First-principles data

cadmoindite (CdIn2S4)
functional: hybrid DFT (HSE06)
computed band gap: 2.3 eV
experiment: band gap = 2.3 eV (spinel)

RbAcO2 (R-3m)
functional: DD-r2SCANH with spin-orbit coupling
computed band gap: 5.3 eV

tetragonal BeNH (#129)
functional: hybrid DFT (HSE06)
computed band gap: 4.6 eV

cubic HgScF3 (#221)
functional: hybrid DFT (HSE06)
computed band gap: 2.4 eV

tetragonal BaIr2BP (#123)
functional: DFT (r2SCAN)
computed band gap: 0.0 eV

tetragonal BaSn4Te5 (#87)
functional: hybrid DFT (HSE06)
computed band gap: 1.0 eV

cubic Cs2TlSbI6 (#225)
functional: hybrid DFT (HSE06)
computed band gap: 1.4 eV

RbLaO2 (R-3m)
functional: hybrid DFT (HSE06)
computed band gap: 4.8 eV

Cs2TiN2 (Ibam), start: r²SCAN
functional: GW (G0W0@r2SCAN)
computed band gap: 2.2 eV

orthorhombic LiBiO2 (#72)
functional: DD-r2SCANH with spin-orbit coupling
computed band gap: 3.8 eV

monoclinic SnGeI4 (#11)
functional: hybrid DFT (HSE06)
computed band gap: 1.7 eV

SnGeF4 (C2221)
functional: DD-r2SCANH with spin-orbit coupling
computed band gap: 6.0 eV

Pd5InBr (P4/mmm)
functional: DFT-PBEsol
computed band gap: 0.0 eV

rutile TiO2
functional: DFT-PBEsol
computed band gap: 1.9 eV
experiment: band gap = 3.0 eV (rutile, bulk)

trigonal Tm2O2S (#164)
functional: hybrid DFT (HSE06)
remark: 4f levels left out
computed band gap: 4.2 eV

hexagonal RbAuTe (#194)
functional: hybrid DFT (HSE06)
computed band gap: 0.0 eV

orthorhombic NbO2Cl (#62)
functional: r2SCAN+D4
computed band gap: 3.0 eV

tetragonal BaMgGeS4 (#82)
functional: hybrid DFT (HSE06)
computed band gap: 3.5 eV

chalcopyrite AgGaSe2
functional: hybrid DFT (HSE06)
computed band gap: 1.4 eV
experiment: band gap = 1.83 eV (direct)

CaScFeH6 (F-43m)
functional: DFT (r2SCAN)
computed band gap: 0.0 eV

RbGaAl2Te5 (Cm)
functional: r2SCAN+rVV10
computed band gap: 1.1 eV

tetragonal Li6MgO4 (#137)
functional: hybrid DFT (HSE06)
computed band gap: 6.3 eV

KAsO2 (Pbcm)
functional: hybrid DFT (HSE06)
computed band gap: 5.0 eV

trigonal Zr(HPO3)2 (#164)
functional: hybrid DFT (HSE06)
computed band gap: 6.1 eV

orthorhombic CaNiPt2Al2 (#65)
functional: DFT (r2SCAN)
computed band gap: 0.0 eV

HgWO4 (C2/c)
functional: hybrid DFT (HSE06)
computed band gap: 3.9 eV

rhombohedral Zn2In(BO3)Cl2 (#146)
functional: hybrid DFT (HSE06)
computed band gap: 4.2 eV

triclinic (H3O)LiSO4 (#1)
functional: DFT (r2SCAN)
computed band gap: 6.2 eV

elpasolite Cs2NaYF6 (#225)
functional: DD-r2SCANH with spin-orbit coupling
computed band gap: 12.4 eV

hexagonal NaTaSe2 (#194)
functional: hybrid DFT (HSE06)
computed band gap: 0.9 eV

hexagonal CdO (#194)
functional: hybrid DFT (HSE06)
computed band gap: 1.1 eV
experiment: CdO (Fm-3m): optical gap = 2.2 eV

BaCdO2 (R-3m)
functional: G0W0 with spin-orbit coupling
computed band gap: 3.9 eV